First-principles data

According to r2SCAN, of the electrons alone, at long wavelengths, GaScO3 in No. 33 has a birefringence Δn of 0.050 and a RI of 2.000.
According to r2SCANh, of the electrons alone, at long wavelengths, hexagonal perovskite MgBa3Sb2O9 has a birefringence Δn of 0.027 and a RI of 1.887.
At the r2SCANh, of the electrons alone, at long wavelengths level, GaZnAsS in No. 160 shows a birefringence Δn of 0.112 and a RI of 2.738.
At the HSEsol, of the electrons alone, at long wavelengths level, Mg2HgTe3 in Imm2 shows a birefringence Δn of 0.070 and a RI of 2.538.
At the HSE06, on the structure from r2SCAN+U, of the electrons alone, at long wavelengths level, FeMg3Ge2O8 in No. 26 shows a birefringence Δn of 0.053 and a RI of 1.764.
According to HSE06, on the structure from r2SCAN, of the electrons alone, at long wavelengths, HfMnSr2O6 in No. 87 has a birefringence Δn of 0.004 and a RI of 2.211.
At the r2SCAN0, of the electrons alone, at long wavelengths level, BaSi(PO4)2 in C2/m shows a birefringence Δn of 0.024 and a RI of 1.609.
According to PBE0, of the electrons alone, at long wavelengths, Ba2Sc2O5 in Ima2 has a birefringence Δn of 0.009 and a RI of 1.928.
According to r2SCANh, of the electrons alone, at long wavelengths, Al5As3Se3 in No. 25 has a birefringence Δn of 0.026 and a RI of 2.528.
According to HSE06, of the electrons alone, at long wavelengths, La4Sr3O9 in No. 9 has a birefringence Δn of 0.010 and a RI of 1.988.
At the PBE0, of the electrons alone, at long wavelengths level, HfBa6O8 in No. 225 shows a birefringence Δn of 0.000 and a RI of 1.848.
At the HSE06, of the electrons alone, at long wavelengths level, AgAlO2 in Pna21 shows a birefringence Δn of 0.015 and a RI of 1.876.
At the HSE06, of the electrons alone, at long wavelengths level, Ga5AgS8 in No. 111 shows a birefringence Δn of 0.016 and a RI of 2.293.
At the r2SCANh, of the electrons alone, at long wavelengths level, InLuO3 in No. 185 shows a birefringence Δn of 0.032 and a RI of 1.982.
At the r2SCAN, of the electrons alone, at long wavelengths level, ZnSr2SbP in No. 36 shows a birefringence Δn of 0.340 and a RI of 2.937.
At the r2SCAN0, of the electrons alone, at long wavelengths level, Sr2O5S in No. 12 shows a birefringence Δn of 0.030 and a RI of 1.608.
According to HSEsol, of the electrons alone, at long wavelengths, Zn3TeSe2 in No. 9 has a birefringence Δn of 0.003 and a RI of 2.579.
At the HSE06, on the structure from r2SCAN+U, of the electrons alone, at long wavelengths level, Mn3(BO3)2 (manganese orthoborate) in No. 58 shows a birefringence Δn of 0.031 and a RI of 1.816. Measurements on it find a refractive index of 1.794 (jimboite, at 589 nm, middle principal value).
According to r2SCANh, of the electrons alone, at long wavelengths, Na2ZnSiO4 (sodium zinc orthosilicate) in No. 7 has a birefringence Δn of 0.019 and a RI of 1.599.
At the r2SCANh, of the electrons alone, at long wavelengths level, Zn2SiS4 in I-4 shows a birefringence Δn of 0.028 and a RI of 2.263.
At the r2SCANh, of the electrons alone, at long wavelengths level, chalcopyrite silver aluminum disulfide in No. 122 shows a birefringence Δn of 0.070 and a RI of 2.241. In experiments on it, the refractive index is 2.3 (chalcopyrite).
At the r2SCAN, of the electrons alone, at long wavelengths level, Al2MgSiN4 in No. 31 shows a birefringence Δn of 0.036 and a RI of 2.033.
At the r2SCAN, of the electrons alone, at long wavelengths level, MgAg2GeO4 in No. 7 shows a birefringence Δn of 0.029 and a RI of 2.016.
At the HSE06, of the electrons alone, at long wavelengths level, kesterite Ag2ZnGeS4 in I-4 shows a birefringence Δn of 0.044 and a RI of 2.402.